Computed values

| compound | functional | remark | result |
|---|---|---|---|
| gas-phase ligand-exchange reaction AlH(CH<sub>3</sub>)<sub>2</sub> + BBr<sub>3</sub> → AlH(CH<sub>3</sub>)Br + BBr<sub>2</sub>CH<sub>3</sub> | ωB97M-V//ωB97X-D3(BJ) | not checked against measurements | enthalpy change of the reaction at 298 K -120.5 kJ/mol; Δ<sub>r</sub>G(100 °C, 1 bar) -124.4 kJ/mol; Δ<sub>r</sub>G(200 °C, 1 bar) -125.3 kJ/mol; Δ<sub>r</sub>G(300 °C, 1 bar) -126.3 kJ/mol; Δ<sub>r</sub>G(400 °C, 1 bar) -127.1 kJ/mol |
| gas-phase oxidative addition Ir(C2H4)Cp + Cl2 → Ir(C2H4)CpCl2 | CCSD(T)//ωB97X-D3(BJ) | the same calculation in ωB97M-V missed its lab check on transition metals' reaction enthalpies | enthalpy change of the reaction at 298 K -365.9 kJ/mol |